Computed values

With transition-state theory on optB88-vdW//r2SCAN+rVV10, we obtain for the reaction O-H* + MoO2Cl2 → O-MoO2Cl* + HCl at a full inhibitor layer of butanoic acid (bound by nPrCOOH + OH* → C4H7O2* + H2O; 3.4 per nm²), less one molecule per cell, on amorphous SiO2 surface bearing 4.1 OH groups per nm² (supercell area 1.45 nm², p_gas = 10 Pa) (remark: not checked against measurements; one patch of a glass that a learned potential made; the slab has a lower form; with estimated vibrations) a Arrhenius activation energy of the reaction from the adsorbed state (400 °C) of 0.50 eV, a log10 of the rate constant of the reaction from the adsorbed state in s⁻¹ (400 °C) of 9.4, a log10 of the reverse rate constant in s⁻¹ (400 °C) of 11.5 and a log10 of the reaction probability per collision (400 °C) of -2.3.